At the r2SCAN level, orthorhombic MgSn3O4 in Pmm2 shows an average electron effective mass of 0.41 m0. According to GLLB-SC, trigonal Sc2GaN3 in P-3m1 has an average electron effective mass of 0.45 m0. According to mBJ, rhombohedral Na6B2AsP3 in R3 has an average electron effective mass of 0.72 m0. According to LDA+SOC, trigonal LiScSTe in P3m1 has an average electron effective mass of 1.19 m0. At the OFR2 level, monoclinic OsRuSb4 in P2/m (remark: doubtful: the gap is so narrow that the bands may be inverted) shows an average electron effective mass of 0.73 m0. According to r2SCAN, Cs3AgBr2 in I4/mmm has an average electron effective mass of 0.45 m0. According to r2SCAN, rhombohedral CaLaNS in R3m has an average electron effective mass of 0.61 m0. According to r2SCAN+rVV10+SOC, rhombohedral Cd3HgS2Se2 in R3m has an average electron effective mass of 0.07 m0. According to revTPSS, MgTeO4 in I-4 has an average electron effective mass of 0.80 m0. According to mBEEF, orthorhombic Rb2TlSbO4 in Imm2 has an average electron effective mass of 0.77 m0. At the PBEsol level, orthorhombic CaZn5O6 in C222 shows an average electron effective mass of 0.22 m0. At the mBJ level, MgCdZn2S4 in R3m shows an average electron effective mass of 0.30 m0.